Simulation summary

α-quartz SiO2 [P3221], boron–boron defect pair (B(Si)–B(Si)), charge state -1, C1 symmetry
functional: PBEsol at r2SCAN's lattice
average B–O bond length (3 bonds) for the defect B atom closer to its nearest O: 1.456 angstrom
mean B–O distance over 3 neighbors of the defect B with the longer nearest-O distance: 1.458 angstrom

MgO, boron–fluorine defect pair (B(Mg)–F(O)), charge state +1, Cs symmetry
functional: PBEsol at r2SCAN's lattice
⟨d(B–O)⟩ over 3 O neighbors of the defect B: 1.526 angstrom
minimum F-Mg bond distance at the defect site: 2.005 angstrom